DFT results

[LDA] GeSi5C6 (P3m1): average electron effective mass = 0.47 m_e
[PBEsol] MgInAlO4 (R3m), +2.4% strain along [0001], no Poisson relaxation: average electron effective mass = 0.29 m_e